crystal  space group  method  remark  energy of mixing from HfSiO4 and HfGeO4 in the Ima2 structure [meV/atom]
Hf2SiGeO8  Cm  DFT-r2SCAN  doubtful: it includes the strain energy of another functional's geometry  0.827